{"formula": "hafnium germanate", "sg": "I41/a", "xc": "RPBE", "G (polycrystalline average) [GPa]": 81.5, "Young's modulus of a randomly oriented polycrystal [GPa]": 214, "Poisson's ratio of a randomly oriented polycrystal": 0.315, "elastic stiffness coefficient c11 [GPa]": 377, "elastic stiffness coefficient c12 [GPa]": 153, "elastic stiffness coefficient c13 [GPa]": 115}
{"formula": "monoclinic zirconia", "xc": "r2SCAN+rVV10, Reuss's bound, as under hydrostatic pressure", "compression modulus [GPa]": 148, "experiment": "bulk modulus 210 GPa (ZrO2 type, 7-coordinated)"}
{"formula": "manganese(II,III) oxide", "sg": "I41/amd", "xc": "HSE06+D3", "remark": "D3 may have made this false; the highest of several in any direction", "ωLO(Γ) [cm⁻¹]": 732}
{"formula": "phosphorus pentaselenide", "sg": "P21/c", "xc": "revPBE", "remark": "it relaxed far from the starting structure", "E_f [eV atom⁻¹]": -0.05}